Simulation summary

[r2SCAN+rVV10//rev-vdW-DF2] breakdown of RhCl(CO)₂ already adsorbed on Al/Rh-terminated RhAl(110) into RhCl(CO)* and CO* (remark: the same calculation in rev-vdW-DF2 missed its lab check; it probably has a faster way to split): barrier height from the adsorbed reactant to the transition state = 0.21 eV, TS energy vs. gas-phase reactant = -3.49 eV
[PBEsol + Boltzmann transport with a constant mean free path] In9 La11 Ni4 (Cmmm, No. 65), relaxed using the r2SCAN functional, c the shortest axis and b the longest (remark: the same calculation in r2SCAN missed its lab check; the mean Hall coefficient's sign depends on the scattering that is assumed; may not be converged; so anisotropic that a polycrystal's value can lie far from the mean): normal Hall coefficient at 295 K (low field along a, negative for n-type conduction) = -0.143 ×10⁻¹⁰ m³/C, 295 K ordinary Hall coeff. (low field, B along b, − for electrons, + for holes) = 1.10 ×10⁻¹⁰ m³/C, 295 K low-field ordinary Hall coefficient (B along c, electrons negative, holes positive) = 10.3 ×10⁻¹⁰ m³/C, direction-averaged ordinary low-field Hall coefficient RH at 295 K (negative for electrons) = 3.75 ×10⁻¹⁰ m³/C
[PBEsol ΔSCF on r2SCAN geometries] β-Si₃N₄ (P6₃/m, No. 176), N-on-Si antisite, charge -1, atom: N with 2 N at 1.34 to 1.37 Å, part of the defect (remark: such values missed their lab check; less sure, as charge may have moved towards the hole): N 1s XPS chemical shift vs. the mean of all nitrogen sites in the defect-free crystal = 2.36 eV
[HSE06 ΔSCF on r2SCAN geometries] 4H-SiC (P63mc), B on Si's site next to P on Si's site, 4H polytype, charge 0, on the Si site with 4 C at 1.89 to 1.90 Å and the Si site with 4 C at 1.88 to 1.89 Å, atom: C with 1 P at 1.82 Å, 1 B at 1.84 Å and 2 Si at 1.91 Å, 1.8 Å from the defect (remark: such values missed their lab check): ΔEB(C 1s) relative to the same site in the perfect lattice = 0.53 eV, C 1s XPS chemical shift vs. the mean of all carbon sites in the defect-free crystal = 0.51 eV
[r2SCAN+rVV10] bare monoclinic HfO2(-111), etch step Cl2(g) → Cl (on 1 Hf and 1 O) + Cl (on 1 Hf) (Cl2 breaking its Cl-Cl bond), 1.31 nm² cell: ZPE correction to E_ads before reaction = 0.03 eV, ΔZPE of reaction (separated reactants → product) = 0.04 eV
[r²SCAN] am-Ga₂O₃, O atom (bonded to 3 Ga; 2.52 Å from the defect) at an O vacancy (charge +2; the missing O was bonded to 3 Ga; nearest metals Ga at 2.2 Å, Ga at 2.4 Å, Ga at 2.7 Å, Ga at 3.4 Å and Ga at 3.5 Å) (remark: not checked against measurements; a learned potential made the glass; without the cell's charged background, about 0.2 eV higher per unit of positive charge; with the core hole its sign may differ): initial-state chemical shift of the O 1s binding energy from its mean in the defect-free film = 0.09 eV, initial-state ΔBE(O 1s) vs. the same atom without the defect = 0.16 eV
[GGA-PBEsol] Pca2₁ ZrO₂ with 3.12% Ca on cation sites, compensated by vacancies on 1.56% of O sites, film orientation (001), biaxial strain +1%, one Zr₃₁CaO₆₃ SQS, switching path: uniform, via Pbcm, oxygen through the cation planes (remark: not checked against measurements): ferroelectric switching barrier = 139.0 meV per formula unit, energy difference between the reversed and initial states at fixed dopant positions = -0.1 meV per formula unit, spontaneous polarisation along c, taken as half the switched charge = 66.2 μC/cm²
[optB88-vdW//rev-vdW-DF2] dissociation of adsorbed BC into adsorbed B and C on the (211) surface of iridium (remark: the same calculation in rev-vdW-DF2 missed its lab check): barrier height from the adsorbed reactant to the transition state = 0.85 eV
[rev-vdW-DF2] MoO₂Cl₂* → MoO₂Cl* + Cl* on the Si-terminated (10-11) surface of hexagonal MoSi₂: d(Mo–Cl) at the transition state for the bond being cleaved = 3.11 Å, modulus of the imaginary harmonic frequency of the transition structure on a rigid slab = 39 cm⁻¹, Bader charge on the adsorbate in the transition state (net) = -2.59 e, ZPVE correction to the forward barrier height = -0.01 eV
[r2SCAN+rVV10] parallel bilayer of WS2 on MoS2 midway between AbA BcB and AbA CaC stacking, sites labeled bottom to top, uppercase for anions, layers strained to the same lattice parameter, carriers induced equally by top and bottom gates, Fermi-Dirac occupations at 300 K, frozen geometry (remark: not checked against measurements): electronic free-energy difference ΔF from the AbA BcB configuration at 3×10¹³ holes/cm² = 14.63 meV per unit cell, electronic free-energy difference ΔF from the AbA BcB configuration at 1×10¹³ holes/cm² = 14.06 meV per unit cell, electronic free-energy difference ΔF from the AbA BcB configuration at 0.3×10¹³ holes/cm² = 13.80 meV per unit cell, electronic free energy relative to AbA BcB stacking with no carriers = 13.68 meV per unit cell, relative electronic free energy at an electron concentration of 0.3×10¹³ cm⁻² (AbA BcB stacking as reference) = 13.74 meV per unit cell, relative electronic free energy at an electron concentration of 1×10¹³ cm⁻² (AbA BcB stacking as reference) = 13.88 meV per unit cell
[DD-RSH-CAM] cubic Dy₂O₃, substitutional As on the Dy site, Wyckoff 8a site, 6-fold coordinated by O, mean neighbour distance 2.28 Å: nearest-neighbour distance dNN of As (neighbour: O), charge +2 = 1.87 Å, displacement of As from the lattice site in charge state +2 = 0.00 Å, nearest-neighbour distance dNN of As (neighbour: O), charge 0 = 1.82 Å, displacement of As from the lattice site in charge state 0 = 0.38 Å, nearest-neighbour distance dNN of As (neighbour: O), charge -2 = 2.09 Å, displacement of As from the lattice site in charge state -2 = 0.98 Å
[rev-vdW-DF2] Al1 Cu1 (310) (C2/m, No. 12), outer planes as cut: Cu/Cu/Al/Al at depths of 0.0/0.3/0.6/0.7 Å, axes: 12.1 × 4.1 × 6.9 Å (remark: not checked against measurements): E_vac − EF = 4.59 eV
[transition-state theory on rev-vdW-DF2//r2SCAN+rVV10] clean W(110), reaction triazole → C2H2N3* + H* (by N-H scission; triazole = 1,2,4-triazole), surface cell area 1.13 nm², p = 10 Pa (remark: this method missed its lab check on sticking probabilities; with estimated vibrations): log k (base 10, k in s⁻¹) for the surface reaction from the adsorbed state at 250 °C = 3.8
[PBE0-D3(BJ)] the gas-phase reaction AlMe2(iBu) → AlHMe2 + Me2C=CH2 (remark: the same calculation in ωB97M-V missed its lab check; the saddle lies below the separated products): one-step activation enthalpy at 298 K = 97.8 kJ mol⁻¹, Δ‡S (one step, 298 K, 1 bar) = -29 J/(mol K)
[RPBE//rev-vdW-DF2] surface reaction HCHO_ads → CH₂_ads + O_ads on single-crystal Mo(110) (remark: not checked against measurements): reaction energy at infinite separation of the adsorbed species = -1.50 eV
[r²SCAN] Te1 Zn1 (F-43m, No. 216), 1/2[1-10](111) slip, shuffle set, εxx = εyy = +2% with x and y in the slip plane (remark: not checked against measurements): γus (normal relaxation only) = 792 mJ/m², position of the unstable stacking fault as a fraction of the slip vector (normal relaxation only) = 0.5, ideal shear strength (atoms relaxed only normal to the slip plane) = 6.09 GPa